Computed values

SiO2 (amorphous, dried, strained exposed Si, 1.4 free OH/nm²), MoCl5 adsorbed on a full inhibitor layer of butanethiol (bound by BuSH → C4H9S* + H*; 0.7 per nm²), surface cell area 1.45 nm² by transition-state theory on r²SCAN+rVV10 (remark: not checked against measurements; one patch of a glass that a learned potential made; the slab has a lower form; with estimated vibrations) -> molecular desorption activation energy from the local Arrhenius slope at 400 °C 0.87 eV, log10(A_des / s⁻¹) for molecular desorption at 400 °C 18.5, log10 of the first-order rate constant for molecular desorption in s⁻¹ at 250 °C 10.0, log10 of the first-order rate constant for molecular desorption in s⁻¹ at 400 °C 11.9, log10 of the first-order rate constant for molecular desorption in s⁻¹ at 550 °C 13.1